Calculated properties

Q: What does DFT (LDA) give for a (001) slab of GeMgO2 (space group Pnma) (15.1-Å-thick slab) (remark: doubtful: it includes the strain energy of another functional's geometry)?
A: The surface energy γ is 0.65 J/m².

Q: What does vdW-DF-cx give for a (11-20) slab of SSeTi2 (space group P-6m2) (9.8-Å-thick slab) (remark: doubtful: it includes the strain energy of another functional's geometry)?
A: The surface energy γ is 1.47 J/m².

Task: estimate the DFT (PBE) result for a (010) slab of InLa6Mg (space group Cm) (3.8-Å-thick slab).
Answer: surface energy γ 0.82 J/m²

Q: What does DFT (PBEsol) give for a (11-20) slab of Li2Si3Zn (space group P3m1) (4.1-Å-thick slab) (remark: doubtful: it includes the strain energy of another functional's geometry)?
A: The surface energy γ is 0.88 J/m².

In experiments on ZrO2 (monoclinic, P21/c), the mean surface energy is 3.4 J/m² (surface enthalpy, anhydrous surface, averaged over facets, calorimetry on nanoparticles).
Task: estimate the DFT (LDA) result for a (001) slab of m-zirconium oxide (10.4-Å-thick slab) (remark: doubtful: it includes the strain energy of another functional's geometry).
Answer: surface energy γ 1.84 J/m²

Task: estimate the DFT (PBE) result for a (110) slab of AlMoTi2 (space group Fm-3m) (8.9-Å-thick slab) (remark: doubtful: it includes the strain energy of another functional's geometry).
Answer: surface energy γ 2.06 J/m²

Q: What does Stillinger-Weber (force field) give for a (11-20) slab of S2SeZn3 (space group P3m1) (7.7-Å-thick slab)?
A: The surface energy γ is 1.09 J/m².

Task: estimate the DFT (LDA) result for the (001) surface of B20 MnSi (space group P213) (4.5 Å film) (remark: doubtful: it includes the strain energy of another functional's geometry).
Answer: surface energy γ 2.72 J/m²